alpha-Al2O3, complex of a N-for-O substitution and an Al vacancy, charge -3, spin 1/2, about C1 symmetry, nucleus: O with 4 Al at 1.83 to 1.97 Å, 2.67 Å from the atom with the most spin by PBEsol on HSE06 geometries -> isotropic ¹⁷O hyperfine coupling a -7.29 MHz, axial ¹⁷O hyperfine coupling b (A∥ = a + 2b) -3.47 MHz, quadrupole coupling eQVzz/h of ¹⁷O 2.05 MHz, net spin on the atom (in its Voronoi cell) 0.020 electrons
monoclinic ZrO2 (space group P21/c), La on Zr's site, charge +2, spin 3/2, about C1 symmetry, nucleus: O with 3 Zr at 2.14 to 2.20 Å, 1 La at 2.38 Å and 1 O at 2.39 Å, 2.39 Å from the atom with the most spin by DFT-HSE06 (remark: a lower, rearranged state exists) -> isotropic ¹⁷O hyperfine coupling a -2.38 MHz, axial ¹⁷O hyperfine coupling b (A∥ = a + 2b) -3.44 MHz, net spin on the atom (in its Voronoi cell) 0.056 electrons, net s spin on the atom (in its PAW sphere) 0.001 electrons, net p spin on the atom (in its PAW sphere) 0.052 electrons
monoclinic HfO2 (space group P21/c, #14), W interstitial, charge +3, spin 1/2, about C1 symmetry, nucleus: O with 1 W at 2.03 Å and 3 Hf at 2.14 to 2.22 Å, 2.03 Å from the atom with the most spin by DD-PBE0 on HSE06 geometries -> isotropic ¹⁷O hyperfine coupling a -0.03 MHz, axial ¹⁷O hyperfine coupling b (A∥ = a + 2b) -4.53 MHz, quadrupole coupling eQVzz/h of ¹⁷O -2.55 MHz, net spin on the atom (in its Voronoi cell) 0.036 electrons
wurtzite ZnO (space group P63mc), F on O's site next to a vacancy of Zn, charge +1, spin 1, about Cs symmetry, nucleus: O with 3 Zn at 1.90 Å, 3.43 Å from the atom with the most spin by PBEsol on HSE06 geometries -> isotropic ¹⁷O hyperfine coupling a -4.03 MHz, axial ¹⁷O hyperfine coupling b (A∥ = a + 2b) -6.77 MHz, quadrupole coupling eQVzz/h of ¹⁷O 2.47 MHz, net spin on the atom (in its Voronoi cell) 0.116 electrons
low quartz (SiO2), Nb-for-Si substitution, charge 0, spin 1/2, about C2 symmetry, nucleus: O with 1 Si at 1.61 Å and 1 Nb at 1.90 Å, 1.9 Å from the atom with the most spin, mean of 2 alike by PBEsol on HSE06 geometries -> isotropic ¹⁷O hyperfine coupling a 3.95 MHz, axial ¹⁷O hyperfine coupling b (A∥ = a + 2b) -5.88 MHz, quadrupole coupling eQVzz/h of ¹⁷O -2.64 MHz, net spin on the atom (in its Voronoi cell) 0.051 electrons
InGaZnO4 (space group P2/m), Zn on In's site, Ga and Zn ordered in rows, charge 0, spin 1/2, on the In site with 6 O at a mean 2.19 Å, about C2h symmetry, nucleus: O with 2 Zn at 2.00 to 2.04 Å and 2 In at 2.18 Å, with the most spin, mean of 4 alike by DD-PBE0 on HSE06 geometries -> isotropic ¹⁷O hyperfine coupling a -23.5 MHz, axial ¹⁷O hyperfine coupling b (A∥ = a + 2b) -31.9 MHz, quadrupole coupling eQVzz/h of ¹⁷O -3.76 MHz, net spin on the atom (in its Voronoi cell) 0.196 electrons
tetragonal rutile SnO2, Al-for-Sn substitution, charge +1, spin 1, about C1 symmetry, nucleus: O with 1 Al at 2.09 Å and 2 Sn at 2.21 to 2.23 Å, with the most spin, mean of 2 alike by PBEsol on HSE06 geometries (remark: not a gapped ground state in this method) -> isotropic ¹⁷O hyperfine coupling a -10.8 MHz, axial ¹⁷O hyperfine coupling b (A∥ = a + 2b) -36.1 MHz, quadrupole coupling eQVzz/h of ¹⁷O -4.15 MHz, net spin on the atom (in its Voronoi cell) 0.535 electrons
monoclinic HfZrO4 (space group Pc, #7), La-for-Hf substitution, polar orthorhombic phase, Hf and Zr in alternate (001) planes, charge +1, spin 1, about C1 symmetry, nucleus: O with 1 O at 2.08 Å, 2 Hf at 2.20 to 2.26 Å and 2 Zr at 2.21 to 2.32 Å, 6.37 Å from the atom with the most spin by PBEsol on HSE06 geometries (remark: a lower, rearranged state exists; the defect's images may have set the spin's place) -> isotropic ¹⁷O hyperfine coupling a -22.8 MHz, axial ¹⁷O hyperfine coupling b (A∥ = a + 2b) -27.5 MHz, quadrupole coupling eQVzz/h of ¹⁷O -5.06 MHz, net spin on the atom (in its Voronoi cell) 0.348 electrons